ZrO₂ (polar orthorhombic Pca2₁) doped with Y on 12.5% of the cation sublattice and charge-balanced by vacancies on 3.12% of O sites, lattice-matched to the polar phase's (001) plane under +2% biaxial strain, own minimum-energy orientation, cation disorder from a single Zr₂₈Y₄O₆₂ SQS by r²SCAN+rVV10 -> Bader charge of Y (average) 2.26 e, Bader charge of Zr (average) 2.68 e, Bader charge of O (average) -1.35 e
AbbA–CaaC–AbbA–BccB-stacked 4L GaS, bottom-up stacking notation, uppercase anions by rev-vdW-DF2 with spin-orbit coupling (remark: not checked against measurements) -> V_2 − V_1 (mean electrostatic potential at each layer's atoms, layers numbered from the bottom) 22.8 mV, V_3 − V_2 (mean electrostatic potential at each layer's atoms, layers numbered from the bottom) -16.1 mV, V_4 − V_3 (mean electrostatic potential at each layer's atoms, layers numbered from the bottom) -22.7 mV
atomic oxygen adsorbed on the Ir(211) surface with 1.6 preadsorbed acetylacetonate ligands per nm², 1.82 nm² cell, acac: acetylacetonate by RPBE//rev-vdW-DF2 (remark: the same calculation in rev-vdW-DF2 missed its lab check on clean surfaces; the layer has a lower arrangement that the search missed; the search may have missed a lower arrangement of the layer) -> formation energy w.r.t. H₂O(g) + H₂(g) 0.13 eV
ZnO (zinc oxide), complex of Cu at the Zn position and a H interstitial, μ_tot(q = +1) = 1 μB, μ_tot(q = 0) = 0 μB by HISS (remark: such values missed their lab check) -> Franck–Condon energy EFC in final charge state +1, from the ground-state geometry of initial charge state 0 1.00 eV, Huang–Rhys factor S for relaxation in charge state +1 from the geometry of charge state 0 28, effective vibrational energy ħΩ of the charge +1 state along the +1/0 configuration coordinate 32 meV, Franck–Condon energy EFC in final charge state 0, from the ground-state geometry of initial charge state +1 0.97 eV, Huang–Rhys factor S for relaxation in charge state 0 from the geometry of charge state +1 28, effective vibrational energy ħΩ of the charge 0 state along the +1/0 configuration coordinate 30 meV
adsorbate-free Re(0001) surface, ordered monolayer of the carboxylic acid C13H26O2 (R-COOH → RCOO* + ½ H2, R = dodecyl), grafting density 3.81 molecules/nm², 1 per simulation cell by r²SCAN+rVV10 on rev-vdW-DF2 geometries (remark: not checked against measurements) -> average reaction energy per adsorbate (uncoated surface and gas as reference, negative = favourable) -2.54 eV, φ (uncoated substrate) 5.18 eV
monoclinic zirconium dioxide, complex of Ca at the Zr position and Si at the Zr position, charge state -2 by r2SCAN -> Bader charge on a single O atom at 3.0 Å from the defect centre, the higher of 2 distinct values there -1.35 e, Bader charge of one O atom 3.1 Å from the defect center -1.30 e, Bader charge of one O atom 3.5 Å from the defect center -1.35 e, mean QTAIM charge q(O) of 2 atoms 3.8 Å from the centre of the defect -1.31 e, Bader charge of one Zr atom 3.8 Å from the defect center 2.63 e, Bader charge on a single O atom at 3.9 Å from the defect centre, the lower of 2 distinct values there -1.36 e
WO₃ in the amorphous state, reaction W-O + H2S → W-SH + H-O of one molecule with one W-O bond, averaged over 3 representative bonds by r²SCAN on r²SCAN+rVV10 geometries (remark: the same calculation in r2SCAN+rVV10 missed its lab check on reaction energies; a learned potential made the glass; its cells are open ones, with large voids; the search is unsure in glasses with a metal; at some sites the attacked bond doesn't fully break) -> E(product) − E(empty glass) − E(free molecule) 0.20 eV
NiSi (nickel monosilicide) [Pnma], V_Si–C complex, C at a site neighboring 5 Ni by r2SCAN (remark: rough, from a coarse k-mesh) -> V_rel -5.2 Å³
InGaZnO₄ (amorphous, low density, 5.53 g/cm³), Zn atom (bonded to 4 O; 3.49 Å from the defect) at interstitial H (charge +1; as a hydroxyl; nearest metals Zn at 2.4 Å, Ga at 2.7 Å, Zn at 2.8 Å, Ga at 2.8 Å and Zn at 2.9 Å) by LAK on r²SCAN geometries (remark: such values missed their lab check; a learned potential made the glass) -> zinc-67 quadrupolar coupling C_Q 18.1 MHz
(La, Sb) co-doped anatase TiO₂ (1 La_Ti + 1 Sb_Ti in 16 f.u.), lowest-energy config. found, stress σ = 0 by HSE06 on r²SCAN+rVV10 geometries (remark: the same calculation in r2SCAN+rVV10 missed its lab check; the rutile cell is partly reconstructed; the rutile cell can't hold a distortion that may lower it; these methods wrongly put other TiO2 phases below rutile) -> ΔE_tot w.r.t. the rutile-type phase -72.5 meV per formula unit
β-Si₃N₄(0001) with 6.0 NH₂/nm² and 6.0 NH/nm², band of the symmetric N-H stretch of weakly hydrogen-bonded NH2 bonded to Si (one mode per cell) at the reacting site before the step N-H* + B2H6 → N-B2H5* + H2, cell covering 1.5 square nanometres by PBEsol (remark: not checked against measurements) -> integrated IR absorption intensity per cell, polarised along the surface normal 2.7 km/mol
HfZrO4 [Pc], Sc on Hf's site next to a vacancy of O, on the O site with 2 Hf + 2 Zr neighbours at a mean 2.19 Å, net spin 1 μB at charge 0 and 0 μB at charge -1, in a metastable form at charge 0 by r2SCAN (remark: the host also self-traps holes; such energies were too low in their lab check) -> vertical PL energy, valence band hole captured by the defect at q = -1 2.45 eV, vertical optical transition energy for hole ionization at q = 0 4.12 eV
amorphous ZrSiO₄ with one added Mo atom, q = +1 e, Fermi level in mid-gap, arithmetic mean over the global-minimum sites of the cells by r²SCAN+rVV10 on r²SCAN geometries (remark: not checked against measurements; a learned potential made the glass) -> E_sol (ref. bulk Mo) 2.17 eV, formation energy with μ_Mo set to the energy of an isolated Mo atom -3.82 eV
adsorbate-free Ta(110) surface, ordered monolayer of the alkyne C10H18 (R-C≡CH → RCC* + ½ H2, R = octyl) by BEEF-vdW on rev-vdW-DF2 geometries (remark: not checked against measurements; a small difference, which magnifies errors) -> ΔE per added molecule (3.72 → 4.35 molecules/nm², ΔE < 0 favorable) -4.3 eV, ΔE per added molecule (4.35 → 5.21 molecules/nm², ΔE < 0 favorable) -2.9 eV
gaseous Pt(CO)3(CNMe), name: tricarbonyl(methyl isocyanide)platinum by binary-encounter-Bethe (BEB) theory on G0W0 levels//ωB97X-D3(BJ) (remark: not checked against measurements) -> maximum total electron-impact ionization cross section 22.9 Å², electron energy at the ionization cross section maximum 82 eV
the reaction MoO2I2(g) + 2 NH3(g) → Mo(s) + H2(g) + I2(g) + N2(g) + 2 H2O(g) by ωB97M(2) with measured sublimation enthalpies (remark: the same calculation in ωB97M-V missed its lab check) -> enthalpy of reaction at 298 K 1.21 eV